Simulation summary

Q: What does DFT-PBEsol give for In4GaSb3As2 (space group Cm)?
A: The ΔH_mix relative to In4GaSb5 (Imm2) and In4GaAs5 (Imm2) is 9.823 meV atom⁻¹.

Task: estimate the DFT-PBEsol result for tin incorporated on the indium sublattice (Sn_{In}) in AlInS3 (space group R32) (on 1 of 6 sublattice sites) (remark: doubtful: it includes the strain energy of another functional's geometry).
Answer: energy of substitution 0.91 eV